formula, space group, system, functional, work function Φ [eV]
(111) Al18V2Mg3 surface, "Fd-3m, No. 227", "outermost layer Mg, subsurface 3 Al", r²SCAN, 4.2
(11-20) In3Pt2PdY3 surface, "P-62m, No. 189", "outermost layer a half-occupied layer of In, subsurface 2 In", r²SCAN, 4.0
(011) Sc3AsSe2 surface, "Immm, No. 71", "outermost layer Se, subsurface Sc and Se", r²SCAN, 4.3
NbSb2, C2/m, "(20-1) surface, ending in Sb over Sb and Nb", r²SCAN, 4.8
(100) TaTi7N8 surface, "Fm-3m, No. 225", "outermost layer Ti4N4, subsurface Ti3TaN4", r²SCAN, 2.8
(100) Heusler SnMnRh2 surface, "Fm-3m, No. 225", "outermost layer 2 Rh, subsurface MnSn", r²SCAN, 4.4
(10-11) AlHf2N surface, "R-3m, No. 166", "outermost layer Al, subsurface Hf", r²SCAN, 3.9
(110) SnLa3 surface, "Pm-3m, No. 221", "outermost layer a half-occupied layer of La, subsurface LaSn", r²SCAN, 2.8
ZrVSi, P4/nmm, "(101) surface, ending in half a plane of Zr over V", r²SCAN, 3.5
UPtAl, P-62m, "(11-21) surface, ending in 2 Pt over 2 U", r²SCAN, 3.4
(101) Fe8Ba6S15 surface, "I4/m, No. 87", "outermost layer Fe, subsurface 3 S", r²SCAN, 4.8
(0001) Zn2Ti Laves phase surface, -, "outermost layer Ti, subsurface Zn", r²SCAN, 4.0
ZrTi4N, C2/c, "(001) surface, ending in half a plane of Zr over Ti", r²SCAN, 3.1
(101) Sc2Te surface, "Pnma, No. 62", "outermost layer Sc, subsurface Sc", r²SCAN, 3.0
(101) Mn3Tm2Si5 surface, "P4/mnc, No. 128", "outermost layer Tm2Si2, subsurface 2 Si", r²SCAN, 3.7
La8GeSe3S4, R-3m, "(10-11) surface, ending in Se2S2 over 4 La", r²SCAN+rVV10, 5.6
(001) AgMg11La surface, "C2/m, No. 12", "outermost layer a half-occupied layer of MgAg, subsurface 2 Mg", r²SCAN, 3.7
(103) Ni2LaGe2 surface, "I4/mmm, No. 139", "outermost layer Ni, subsurface Ge", r²SCAN, 3.8
RhBe, Pm-3m, "(111) surface, ending in half a plane of Rh over Be", r²SCAN, 4.4
(001) Nb5Se2 surface, "I4/mmm, No. 139", "outermost layer Se, subsurface Nb", r²SCAN+rVV10, 4.1
(100) InLa3O3 surface, "C2/m, No. 12", "outermost layer O, subsurface O and La", r²SCAN, 3.0
YZnAl, P63/mmc, "(0001) surface, ending in ZnAl over Y", r²SCAN, 4.3
(10-10) RhSrTeO6 surface, "P312, No. 149", "outermost layer a half-occupied layer of SrO2, subsurface Rh", r²SCAN, 4.6
(20-1) SbTe2Se6 surface, "C2/m, No. 12", "outermost layer 3 Se, subsurface SbTe2", r²SCAN+rVV10, 5.4
(001) Zn2SrGe2 surface, "I4/mmm, No. 139", "outermost layer a half-occupied layer of Sr, subsurface Ge", r²SCAN, 3.0
copper germanium telluride (Cu2GeTe3), "Imm2, No. 44", "(011) surface plane, outermost layer Cu, subsurface Te", r²SCAN+rVV10, 4.2
(112) Pd6CrSc surface, "P4/mmm, No. 123", "outermost layer Pd6CrSc, subsurface Pd6CrSc", r²SCAN, 4.6
Zr5AlSn2, I4/mcm, "(110) surface, ending in 2 Zr over Sn", r²SCAN, 3.6
(11-20) Sr3Ba3As2P4 surface, "P-62m, No. 189", "outermost layer a half-occupied layer of Sr, subsurface 2 Sr", r²SCAN+rVV10, 2.1
PdPt2, I4/mmm, "(101) surface, ending in half a plane of Pd over Pt", r²SCAN, 5.1
ZrSnBi, P4/nmm, "(100) surface, ending in half a plane of ZrSnBi over ZrSnBi", r²SCAN+rVV10, 4.3
(10-10) Ga2Pd3NiLa2 surface, "P3m1, No. 156", "outermost layer LaPd2, subsurface LaNiPd", r²SCAN, 3.2